Computed values

amorphous In-Ga-Zn oxide (In:Ga:Zn = 3:1:1), Ga atom (bonded to 4 O; 3.51 Å from the defect) at interstitial H (charge -1; as a hydroxyl; nearest metals Zn at 2.3 Å, In at 2.4 Å, In at 2.5 Å, In at 3.0 Å and In at 3.2 Å) by HSE06 on r2SCAN geometries (remark: such values missed their lab check; a learned potential made the glass; it may ionize in a larger cell; metals trap two of the electrons, and in HSE06 such forms are almost never as stable as charge +1) -> quadrupole interaction constant C_Q of the ⁷¹Ga nucleus 27.3 MHz
amorphous In-Ga-Zn-O (In:Ga:Zn = 1:4:1), Ga atom (bonded to 5 O; 3.49 Å from the defect) at an O vacancy holding two H (charge +2; as one H on metal and a hydroxyl; the missing O was bonded to 3 Ga and 1 Zn; nearest metals Ga at 1.8 Å, Ga at 2.0 Å, Ga at 2.4 Å, Zn at 2.7 Å and Ga at 3.5 Å) by HSE06 on r2SCAN geometries (remark: such values missed their lab check; a learned potential made the glass) -> quadrupole interaction constant C_Q of the ⁷¹Ga nucleus 16.6 MHz
amorphous In-Ga-Zn oxide (In:Ga:Zn = 5:1:6), Ga atom (bonded to 4 O; 3.71 Å from the defect) at interstitial H (charge -1; as H on metal; nearest metals Zn at 1.6 Å, In at 2.6 Å, Zn at 2.7 Å, Ga at 3.1 Å and Zn at 3.1 Å) by LAK on r2SCAN geometries (remark: such values missed their lab check; a learned potential made the glass; usually not the lowest form at this charge; includes a lasting rearrangement of the glass; the sign means little, as η is near 1) -> quadrupole interaction constant C_Q of the ⁷¹Ga nucleus 23.6 MHz
amorphous In-Ga-Zn-O (In:Ga:Zn = 1:2:1), Ga atom (bonded to 4 O at 1.82 to 1.88 Å) (the lower in coupling of 2 such), no defects, quench #7 by LAK on r2SCAN geometries (remark: such values missed their lab check; a learned potential made the glass) -> quadrupole interaction constant C_Q of the ⁷¹Ga nucleus -20.8 MHz
amorphous In-Ga-Zn-O (In:Ga:Zn = 2:1:2), Ga atom (bonded to 4 O; 2.68 Å from the defect) at interstitial H (charge +1; as a hydroxyl; nearest metals Zn at 2.4 Å, Zn at 2.4 Å, In at 2.5 Å, In at 2.6 Å and Ga at 2.7 Å) by r²SCAN (remark: such values missed their lab check; a learned potential made the glass) -> quadrupole interaction constant C_Q of the ⁷¹Ga nucleus 21.9 MHz, η (EFG) 0.40
a-In-Ga-O (cation ratio In:Ga = 2:1), Ga atom (bonded to 5 O at 1.84 to 2.05 Å), no defects, quench #4 by LAK on r2SCAN geometries (remark: such values missed their lab check; a learned potential made the glass) -> quadrupole interaction constant C_Q of the ⁷¹Ga nucleus 15.1 MHz
amorphous Ga-Zn oxide (Ga:Zn = 5:1), Ga atom (bonded to 5 O; 3.36 Å from the defect) at an O vacancy holding one H (charge -1; as H on metal; the missing O was bonded to 3 Ga; nearest metals Ga at 1.6 Å, Ga at 2.1 Å, Ga at 2.2 Å, Zn at 3.2 Å and Ga at 3.6 Å) by HSE06 on r2SCAN geometries (remark: such values missed their lab check; a learned potential made the glass; metals trap two of the electrons) -> quadrupole interaction constant C_Q of the ⁷¹Ga nucleus 11.5 MHz
Ga2O3 in the amorphous state, Ga atom (with a share of the trapped electrons; neighbours O at 1.83, 1.89 and 1.95 Å; nearest metal Ga at 2.52 Å; 1.42 Å from the defect) at an O vacancy (charge 0; the missing O was bonded to 3 Ga; nearest metals Ga at 1.4 Å, Ga at 1.8 Å, Ga at 2.2 Å, Ga at 2.8 Å and Ga at 3.0 Å) by HSE06 on r2SCAN geometries (remark: such values missed their lab check; a learned potential made the glass) -> quadrupole interaction constant C_Q of the ⁷¹Ga nucleus 19.7 MHz, η (EFG) 0.62
amorphous In-Ga oxide (In:Ga = 1:5), Ga atom (bonded to 4 O; 3.06 Å from the defect) at interstitial H (charge +1; as a hydroxyl; nearest metals Ga at 2.4 Å, Ga at 2.5 Å, Ga at 2.9 Å, In at 3.0 Å and Ga at 3.1 Å) by r²SCAN (remark: such values missed their lab check; a learned potential made the glass; includes a lasting rearrangement of the glass) -> quadrupole interaction constant C_Q of the ⁷¹Ga nucleus -20.0 MHz, η (EFG) 0.45
amorphous In-Ga-Zn oxide (In:Ga:Zn = 3:2:1), Ga atom (bonded to 5 O at 1.87 to 1.99 Å), defect-free, quenched sample 8 by r2SCAN with semicore states (remark: such values missed their lab check; a learned potential made the glass) -> quadrupole interaction constant C_Q of the ⁷¹Ga nucleus -15.1 MHz
amorphous In-Ga-Zn oxide (In:Ga:Zn = 2:3:1), Ga atom (bonded to 4 O; 3.88 Å from the defect) at an O vacancy with one H 2.6 Å away (charge -1; as H on metal; the missing O was bonded to 3 In; the metals nearest to the vacant site are In at 1.5 Å, In at 2.0 Å, In at 2.3 Å, Ga at 3.1 Å and Zn at 3.2 Å) by LAK on r2SCAN geometries (remark: such values missed their lab check; a learned potential made the glass; metals trap two of the electrons, and in HSE06 such forms are almost never as stable as charge +1) -> quadrupole interaction constant C_Q of the ⁷¹Ga nucleus 16.2 MHz
amorphous In-Ga-Zn-O (In:Ga:Zn = 1:3:2), Ga atom (with a share of the trapped electrons; neighbours O at 1.89, 1.89 and 1.94 Å; nearest metal Ga at 2.39 Å; 2.52 Å from the defect) at an O vacancy (charge 0; the missing O was bonded to 3 Ga; nearest metals Ga at 1.6 Å, Ga at 2.5 Å, Zn at 2.6 Å, Ga at 2.6 Å and Ga at 3.3 Å) by HSE06 on r2SCAN geometries (remark: such values missed their lab check; a learned potential made the glass) -> quadrupole interaction constant C_Q of the ⁷¹Ga nucleus -25.4 MHz, η (EFG) 0.38
a-Ga-Zn-O (cation ratio Ga:Zn = 2:1), Ga atom (bonded to 4 O at 1.83 to 1.86 Å), no defects, quench #8 by r2SCAN with semicore states (remark: such values missed their lab check; a learned potential made the glass) -> quadrupole interaction constant C_Q of the ⁷¹Ga nucleus 11.3 MHz
a-In-Ga-O (cation ratio In:Ga = 1:1), Ga atom (neighbours O at 1.85, 1.85 and 1.92 Å; H at 1.54 Å; nearest metal In at 3.04 Å; 1.54 Å from the defect) at interstitial H (charge -1; as H on metal; nearest metals Ga at 1.5 Å, Ga at 2.6 Å, Ga at 2.9 Å, In at 2.9 Å and Ga at 3.0 Å) by LAK on r2SCAN geometries (remark: such values missed their lab check; a learned potential made the glass; usually not the lowest form at this charge; includes a lasting rearrangement of the glass) -> quadrupole interaction constant C_Q of the ⁷¹Ga nucleus -23.9 MHz, η (EFG) 0.29
a-In-Ga-O (cation ratio In:Ga = 1:2), Ga atom (bonded to 5 O; 3.53 Å from the defect) at interstitial H (charge +1; as a hydroxyl; nearest metals Ga at 2.4 Å, In at 2.6 Å, Ga at 3.1 Å, Ga at 3.2 Å and In at 3.2 Å) by LAK on r2SCAN geometries (remark: such values missed their lab check; a learned potential made the glass; includes a lasting rearrangement of the glass) -> quadrupole interaction constant C_Q of the ⁷¹Ga nucleus -11.0 MHz
amorphous Ga-Zn oxide (Ga:Zn = 1:1), Ga atom (bonded to 4 O; 3.34 Å from the defect) at an O vacancy holding one H (charge -1; as H on metal; the missing O was bonded to 2 Ga and 1 Zn; nearest metals Zn at 1.7 Å, Ga at 1.7 Å, Ga at 2.1 Å, Zn at 3.4 Å and Ga at 3.5 Å) by r²SCAN (remark: such values missed their lab check; a learned potential made the glass; metals trap two of the electrons) -> quadrupole interaction constant C_Q of the ⁷¹Ga nucleus 11.9 MHz, η (EFG) 0.85